| Formula | Symmetry | Functional | Effective mass of electrons [m₀] |
|---|---|---|---|
| tetragonal GaAl2Sb2As | I-4m2, no. 119 | PBEsol | 0.05 |